Computed values

At the DD-PBE0 on HSE06 geometries level, As on Si's site next to S on O's site in alpha-quartz SiO2 (P3221) (charge 0, spin 1/2, about C1 symmetry) shows a N↑ − N↓ summed over all As atoms of 0.28 electrons, a N↑ − N↓ summed over all O atoms of 0.26 electrons, a N↑ − N↓ summed over all S atoms of 0.45 electrons and a N↑ − N↓ summed over all Si atoms of 0.01 electrons.

At the r²SCAN level, a Ga atom (bonded to 4 O; 3.43 Å from the defect) at interstitial H (charge -1; as a hydroxyl; nearest metals Ga at 2.5 Å, Zn at 2.5 Å, Ga at 2.6 Å, Ga at 2.7 Å and Ga at 2.9 Å) in amorphous gallium-zinc oxide (5:1 Ga:Zn) (remark: such values missed their lab check; a learned potential made the glass; metals trap two of the electrons) shows a ⁷¹Ga quadrupolar coupling constant C_Q of -8.8 MHz and a η (EFG) of 0.87.

According to RPBE, tin at the coincidence-lattice interface of iridium (111) with the titanium-terminated (111) face of TiN (interfacial solute density of one atom per 1.02 nm², 16:13 surface cells in coincidence at 13.9°, TiN side strained by 0.8% and 0.8%) (remark: the same calculation in r2SCAN missed its lab check; an idealized interface, with no sites tried inside the TiN; the conductor would break within itself first) has a Rice-Wang change in work of separation per solute atom, solute on the TiN fracture surface (negative if embrittling) of -1.30 eV.

At the optB86b-vdW on r2SCAN geometries level, vacancy-mediated molybdenum diffusion in OsAl (Pm-3m) (starting from Mo_Os + V_Os, lowest-energy pair with Mo moved to the Al site) (remark: not checked against measurements; the host rearranges differently round the pair and the lone vacancy) shows a solute–vacancy binding energy (positive = attractive) of 0.40 eV.

At the HSE06 at r2SCAN's lattice level, a complex of a germanium substitutional on gallium and a magnesium substitutional on gallium in wurtzite gallium(III) nitride (charge 0, C1 symmetry, local vibrational mode: the 2nd highest of 4, in a phonon gap) (remark: its lab check passed, but had no case like this) shows a harmonic wavenumber of 379 cm-1.

According to r²SCAN, an O vacancy holding one H in amorphous Ga-Sn oxide (Ga:Sn = 1:1) (two H–Ga bonds (1.54 Å, 2.11 Å), first O neighbour of H at 2.35 Å, defect in the +1 charge state) (remark: a learned potential made the glass; this method's wavenumbers just missed their lab check) has a highest harmonic vibrational frequency of H of 2033 cm-1 and a QTAIM charge of H of -0.43 e.

According to HSE06 ΔSCF on r2SCAN geometries, an O atom (neighbours Ga at 1.89 Å (which has 5 O), Zn at 2.07 Å (3 O), Zn at 2.07 Å (4 O), Zn at 2.12 Å (5 O), Zn at 2.32 Å (4 O); 3.16 Å from the defect) at an O vacancy (charge 0; the missing O was bonded to 1 Ga and 3 Zn; nearest metals Zn at 1.2 Å, Ga at 1.9 Å, Zn at 2.3 Å, Zn at 2.6 Å and Zn at 3.6 Å) in amorphous mixed oxide of indium, gallium and zinc in the atomic proportions 2:1:2 (remark: not checked against measurements; a learned potential made the glass) has a XPS chemical shift ΔEb of the O 1s level relative to its mean in the defect-free film of 0.01 eV.

At the HSE level, Au on Hf's site in HfZrO4 (P21) (an ordered alloy) (remark: spin-orbit coupling matters here, and is left out; less sure for a partly filled d or f shell; a charge may not be stable; the host's gap may be too narrow) shows a donor level (+/0) above Ev of 1.35 eV, a donor ionization energy (+/0) of 4.39 eV, an acceptor ionization energy (0/-) of 1.49 eV and an acceptor level (0/-) below Ec of 4.24 eV.

According to optB88-vdW on rev-vdW-DF2 geometries, an ordered monolayer of C6H6O (R-OH → RO* + H*, R = phenyl, H* on a surface anion) on clean h-La2O3(0001) surface (2.99 molecules/nm², 2 per cell) (remark: this kind of calculation missed its lab check; such changes were mostly too negative; includes a rearrangement of the surface) has a ΔΦ (vacuum level shift, no band bending) of -0.53 eV.

According to HSE, Ta on Ge's site in diamond-cubic Ge (Fd-3m) (at the measured lattice, charge -1, spin 1, about Td symmetry, nucleus: Ge with 4 Ge at 2.44 to 2.45 Å, 4.03 Å from the atom with the most spin, mean of 12 alike) (remark: the isotropic part lacks core polarization) has a ⁷³Ge Fermi contact hyperfine interaction of -10.9 MHz and an anisotropic ⁷³Ge hyperfine coupling constant b (A∥ = a + 2b) of -0.29 MHz.

At the level of a mean-field microkinetic model on RPBE//rev-vdW-DF2 (worse than guessing on published processes), thermal ALD of NiAl on Al/Ni-terminated NiAl(110) from Ni(iPr-dad)2, then Al(N(CH3)2)3, then H2 (doses: 10 Pa for 2 s then 100 Pa for 10 s then 100 Pa for 10 s, with 5 s purges, iPr-dad: 1,4-diisopropyl-1,4-diazabutadiene) (remark: this model missed its lab check; the model has no sink for the precursor's carbon, so any that stays limits growth; no growth of NiAl, with solid C favoured; that may be false, as this functional puts deposition too far uphill) shows a net areal density of Al atoms added per cycle at 200 °C of 0.00 atoms/nm² and a net areal density of Ni atoms added per cycle at 200 °C of 0.00 atoms/nm².

At the rev-vdW-DF2 level, the band of the umbrella of CH3 bonded to Ga and Mo (one mode per cell) at the reacting site after the step GaMe3 → GaMe2* + Me* on clean Mo(110) (cell area 1.1 nm²) (remark: such values missed their lab check in r2SCAN+rVV10; the product may have lower forms) shows a harmonic wavenumber of 1163 cm-1.

According to rev-vdW-DF2, the reaction CO2* → CO* + O* on Si/Ti-terminated Ti5Si3(0001) (remark: this method missed its lab check; the program warned about an electronic state; the saddle is mainly another motion than the bond's breaking) has a forward activation barrier from the adsorbed reactant of 0.48 eV and a transition-state energy referenced to the vapour-phase reactant of -1.78 eV.

According to rev-vdW-DF2, an ordered monolayer of the phosphonic acid C6H2F5O3P (R-PO(OH)2 → RPO3H* + ½ H2, R = pentafluorophenyl) on bare RuAl(110) (3.99 molecules per nm², 2 per cell) (remark: this kind of calculation missed its lab check; r2SCAN+rVV10's magnetism here may be an artefact) has a monolayer thickness (top atom of the uncoated surface to top atom of the molecules, excluding H) of 8.7 angstrom.

At the LDA on r2SCAN+rVV10 geometries level, the short-circuited W(110)/Pca2_1-Hf0.5Zr0.5O2(001)/W(110) heterostructure (8 cation planes thick, ordered alloy, bcc W strained to fit the film, abrupt single-domain model, polarization counted from cubic fluorite, with Sc in place of all the outermost cations and 1/2 O removed for each outermost cation at its top interface, at the top electrode) (remark: the same calculation in r2SCAN+rVV10 missed its lab check; includes any change in the interface's bonding) shows a change in electron barrier height on polarisation reversal (pointing away from the electrode minus towards it) of 1.43 eV.

At the LAK on r2SCAN geometries level, an O atom (bonded to 3 In; 3.56 Å from the defect) at an O vacancy with one H 2.1 Å away (charge -1; as H on metal; the missing O was bonded to 2 Ga and 1 Zn; the metals nearest to the vacant site are Ga at 1.6 Å, Zn at 1.9 Å, Ga at 1.9 Å, Ga at 2.7 Å and Zn at 3.4 Å) in amorphous In-Ga-Zn oxide (In:Ga:Zn = 2:1:1) (remark: such values missed their lab check; a learned potential made the glass; it may ionize in a larger cell; metals trap two of the electrons, and in HSE06 such forms are almost never as stable as charge +1) shows a ¹⁷O QCC (C_Q) of 3.36 MHz.

According to rev-vdW-DF2, the surface step SiH2I2* → SiH2I* + I* on the Si-terminated (011) facet of MnP-structured RhSi (axis convention b < a < c) at 12.6 Si/nm² precoverage (surface cell area 1.58 nm²) (remark: not checked against measurements; the search may have missed a lower arrangement of the layer) has a ΔEr (each adsorbed species calculated separately) of -0.99 eV.

At the HSE06 on r2SCAN+rVV10 geometries level, Y-doped m-HfO2 (P21/c), 12.5 cat% Y, with 3.12% compensating O vacancies (polar-phase (001) in-plane lattice, ε∥ = 0%, this phase in its lowest-energy epitaxial orientation, single quasirandom Hf28Y4O62 supercell) (remark: not checked against measurements) shows a HOMO offset relative to the polar Pca2_1 film, with levels aligned at the anions of -0.06 eV and a CBM relative to the polar Pca21 film's CBM, anion-aligned of -0.16 eV.

According to r2SCAN+rVV10, the reaction O-H* + Cu(dmap)2 → O-Cu(dmap)* + Hdmap (first ligand exchange; dmap = 1-dimethylamino-2-propoxo) on hydroxylated m-HfO2(-111) with 2.3 terminal and 2.3 bridging OH groups per nm² (1.31 nm² surface cell) has a TS distance between the H and O atoms that become bonded of 1.20 angstrom, a TS distance between the Cu and O atoms that become bonded of 2.13 angstrom, a d(O–H) at the TS (bond cleaved) of 1.25 angstrom, a d(Cu–O) at the TS (bond cleaved) of 1.95 angstrom, a d(Cu–N) at the TS (bond cleaved) of 2.15 angstrom and a lower bound on the TS imaginary frequency of 880 cm-1.

According to transition-state theory on HSE06-D3(BJ)//r2SCAN+rVV10, the reaction AsH2C(CH3)3(g) → AsHC(CH3)3* + H* (dissociative adsorption; AsHC(CH3)3 goes to the Ge atom and H to the Sn atom) at the two atoms of one dimer (bare Ge and bare Sn) on otherwise H-saturated Ge(001)(2×1) (2.56 nm² surface cell) (remark: r2SCAN+rVV10 missed its lab check on barriers) has a base-10 logarithm of the rate constant (s⁻¹) at 300 °C, with the adsorbed state as the initial state of 5.0, a base-10 logarithm of the rate constant (s⁻¹) at 400 °C, with the adsorbed state as the initial state of 6.1 and a base-10 logarithm of the rate constant (s⁻¹) at 500 °C, with the adsorbed state as the initial state of 7.0.

At the r²SCAN level, La migration by the vacancy mechanism in W (Pm-3n) (on W's site, paired with a vacancy of W) shows a Bader atomic charge of lanthanum in the transition-state configuration of 0.71 e, a La magnetic moment at the saddle point of 0 Bohr magnetons, a transition-state relaxation volume of 4.7 Å^3 and a shortest La-W interatomic distance at the saddle point of 2.56 angstrom.

At the r2SCAN-D4/SMD//B3LYP-D4 level, the aqueous-phase reaction of HF2⁻ with Ge(GeH3)(OH)2-GeH3 (Ge cluster model) that breaks the Ge-Ge bond (3 extra explicit H2O, [etchant] = 1 M, associative pathway) (remark: this method missed its lab check; the change with temperature is unreliable; ωB97M-V's barriers for Ge and SiGe are far above those from measured etch rates) shows a log₁₀(k_TST/s⁻¹) per bond (80 °C, [etchant] = 1 M) of -3.9.

According to GGA-PBEsol, GaSb (F-43m) (under a constant hydrostatic tension of 2 GPa, in tension along [100], other stresses relaxed, stress and strain counted from the hydrostatic state) has a true stress at 15% elongation of 7.90 GPa, a true stress at 17.5% elongation of 8.77 GPa, a true stress at 20% elongation of 9.46 GPa, a true stress at 22.5% elongation of 10.0 GPa, a true stress at 25% elongation of 10.4 GPa and a true stress at 27.5% elongation of 10.6 GPa.

According to PBE0-D3(BJ)//ωB97X-D3(BJ), the gas-phase conversion of TaBr5 to Ta(CH3S)Br4 via protonolysis by CH3SH with release of HBr (remark: the same calculation in ωB97M-V missed its lab check on transition metals' reaction enthalpies) has a 298 K reaction enthalpy of 14.2 kJ/mol.

According to r2SCAN ΔSCF, a hydroxyl's O at interstitial H (charge +1) in amorphous indium-zinc oxide (1:3 In:Zn) (remark: a learned potential made the glass; without the cell's charged background, about 0.2 eV higher per unit of positive charge; some sites include a lasting rearrangement of the glass) has a ΔEB(O 1s) relative to the O average in the defect-free film (mean of the 12 sites coordinated to 3 Zn) of 1.48 eV.

According to harmonic transition-state theory on RPBE//rev-vdW-DF2, the reaction SiBr3N(CH3)2* → SiBr2N(CH3)2* + Br* on Si/Ti-terminated C54-TiSi2(131) (axes a < b < c) (remark: a bond is so stretched that an adsorbate may be little more than its pieces; no saddle was found on the path) has a log10(k_rev/s⁻¹) at 300 °C, per site at unit coverages of -11.0.

According to r²SCAN, Mg on Si's site next to Mg on Si's site in 4H-SiC (P63mc) (on the hexagonal site of Si and the quasi-cubic site of Si, net spin 2 μB at charge 0 and 3 μB at charge -1, in a metastable form at charge -1) (remark: the spin is unsure; may be a broken-symmetry spin state; from an extrapolated curve; such barriers missed their lab check, and real ones can be far lower) has a classical hole capture barrier at charge -1 from the configuration coordinate diagram of 0.09 eV.

According to r²SCAN, an O atom (bonded to 2 Ga; 3.69 Å from the defect) at an O vacancy (charge 0; the missing O was bonded to 3 Ga; nearest metals Ga at 2.1 Å, Ga at 2.1 Å, Ga at 2.3 Å, Ga at 3.0 Å and Ga at 3.2 Å) in Ga2O3 in the amorphous phase (remark: not checked against measurements; a learned potential made the glass; with the core hole its sign may differ) has an O 1s binding energy shift in the initial-state approximation, relative to the O mean in the pristine film of -1.26 eV and an initial-state O 1s core-level shift (CLS) from the same atom's binding energy in the pristine structure of -0.18 eV.

According to r2SCAN+rVV10, In_4 on bare CoSi2(111) terminated by a Si-Co-Si trilayer (most favorable adsorption geometry found, cluster unreacted with the surface) (remark: this method missed its lab check) has an energy gain per atom on clustering of isolated adatoms (positive if clustering is favorable) of -0.14 eV, a dissociation energy for loss of one atom as an isolated adatom of -0.18 eV, a per-atom atomisation energy of the adsorbed cluster into gas-phase atoms, leaving the clean slab of 3.33 eV and a reaction energy for dissociation into adsorbed fragments of 2 and 2 atoms of -0.14 eV.

According to HSE06 (partly with r2SCAN force constants) + T-matrix and Boltzmann transport, a rhenium substitutional on magnesium in magnesia (MgO) (Fm-3m) (q = -1, no scattering by free electrons or holes) (remark: the same calculation in r2SCAN missed its lab check on dopants that give free carriers; the defect's scattering is probably a little low) has a defect concentration nd that lowers κL by 10% at 300 K of 1.1e+19 cm^-3 and a defect concentration nd that lowers κL by 50% at 300 K of 1.8e+20 cm^-3.

At the harmonic transition-state theory on RPBE//rev-vdW-DF2 level, the reaction HI* → H* + I* on Ru(0001) precovered with 3.1 Me-amd per nm² (1.59 nm² cell, Me-amd: N,N'-dimethylacetamidinate) (remark: any barrier to entering the layer is left out; the saddle is mainly another motion than the bond's breaking) shows a log10 of the reactive sticking coefficient at 300 °C, neglecting site blocking by the layer of -15.6.

According to ωB97M-V/SMD//B3LYP-D4, the third transition state in the aqueous cleavage of the Si-O bond of Si(OH)3-OGe(OH)3 (a cluster model of SiGe's oxide) by HF2⁻ with NH4⁺ (3 further explicit waters, etchant at 1 mol/L, its parts already together, associative path; at this point: Si-O breaks) has a bond order (Wiberg) of the Si–O linkage to the departing fragment of 0.23, an intrinsic atomic orbital (IAO) charge on the Si center of 1.94 e and an IAO partial charge of the leaving oxygen atom of -0.83 e.